First-principles data

At the ωB97M-V/SMD//B3LYP-D4 with no outer waters level, AsO<sub>2</sub>(OH)<sub>2</sub>⁻ (aq) (tetrahedrally coordinated, S = 0 state) shows a min. Wiberg BO for As–O(oxo) of 1.11, a largest As=O Wiberg bond index of 1.12 and a Wiberg index for the arsenic–hydroxide bond of 0.69.